First-principles data

crystal  symmetry  functional  remark  formation energy [eV/atom]
Ti$_{3}$PbBa$_{2}$O$_{9}$  P4/mmm  GGA-PBE  -  -2.79
AuInO  P4/mmm  SevenNet-0 (machine-learned potential)  doubtful: it relaxed to a cell whose proportions differ from the given one's by over 8%  -0.07